When gaseous FeH2(CO)4 (name: tetracarbonyldihydridoiron) is calculated with ωB97M-V without VV10//ωB97X-D3(BJ) (remark: not checked against measurements), the isotropic static electronic polarizability is 12.9 Å³.